DFT results

r2SCAN with the coupling to phonons run on Y₂NiBeSi₂ (Pmm2, no. 25), spin-orbit: if heavy finished: Sommerfeld constant from r2SCAN with any spin-orbit coupling correction included = 9.06 mJ/(mol K²)
r2SCAN with the coupling to phonons run on Sc3Zr4Tc16Zn (P3m1) finished: Sommerfeld constant from r2SCAN with any spin-orbit coupling correction included = 116.72 mJ/(mol K²)
r2SCAN with the coupling to phonons run on Li₂Nb₅Pd (P4/nmm, no. 129), spin-orbit: if heavy finished: Sommerfeld constant from r2SCAN with any spin-orbit coupling correction included = 32.53 mJ/(mol K²)
Eliashberg theory (on r2SCAN's linear response, with PBEsol's spin-orbit correction) run on 1T-TiTe₂ (P3̄m1, no. 164) finished: Sommerfeld constant from r2SCAN with any spin-orbit coupling correction included = 3.68 mJ/(mol K²), anisotropic Eliashberg Tc with the r2SCAN functional (incl. SOC correction, if any) = 0.0 K, electron-phonon interaction constant λ = 0.30, Tc (isotropic Migdal–Eliashberg) = 0.0 K, r2SCAN λ⟨ω²⟩ with spin-orbit correction where applied = 77 meV², r2SCAN logarithmically averaged phonon energy ħω_log, with the spin-orbit coupling correction if any = 13.6 meV
r2SCAN with the coupling to phonons run on YMg₄Zr₄ (I4/mmm, no. 139), spin-orbit: if heavy finished: Sommerfeld constant from r2SCAN with any spin-orbit coupling correction included = 32.21 mJ/(mol K²)
r2SCAN with the coupling to phonons run on Mg2AgB3 (P-3m1), spin-orbit: if heavy finished: Sommerfeld constant from r2SCAN with any spin-orbit coupling correction included = 4.11 mJ/(mol K²)
r2SCAN with the coupling to phonons run on NaLiC₁₂ (Immm, no. 71), spin-orbit: if heavy finished: Sommerfeld constant from r2SCAN with any spin-orbit coupling correction included = 8.31 mJ/(mol K²)
r2SCAN with the coupling to phonons run on WC-type RuB, spin-orbit: if heavy finished: Sommerfeld constant from r2SCAN with any spin-orbit coupling correction included = 1.47 mJ/(mol K²)
Eliashberg theory (on r2SCAN's linear response, with PBEsol's spin-orbit correction) run on BaCaAu₄ (P6/mmm, no. 191) finished: Sommerfeld constant from r2SCAN with any spin-orbit coupling correction included = 6.04 mJ/(mol K²), anisotropic Eliashberg Tc with the r2SCAN functional (incl. SOC correction, if any) = 0.4 K, electron-phonon interaction constant λ = 0.41, Tc (isotropic Migdal–Eliashberg) = 0.0 K, r2SCAN λ⟨ω²⟩ with spin-orbit correction where applied = 23 meV², r2SCAN logarithmically averaged phonon energy ħω_log, with the spin-orbit coupling correction if any = 5.0 meV
r2SCAN with the coupling to phonons run on NbMoN (I4₁md, no. 109), spin-orbit: if heavy finished: Sommerfeld constant from r2SCAN with any spin-orbit coupling correction included = 3.50 mJ/(mol K²)
r2SCAN with the coupling to phonons run on Zr₄MoTc₇ (P3̄m1, no. 164), spin-orbit: if heavy finished: Sommerfeld constant from r2SCAN with any spin-orbit coupling correction included = 61.77 mJ/(mol K²)
r2SCAN with the coupling to phonons run on MgNbB₄ (Pmmm, no. 47) finished: Sommerfeld constant from r2SCAN with any spin-orbit coupling correction included = 3.04 mJ/(mol K²)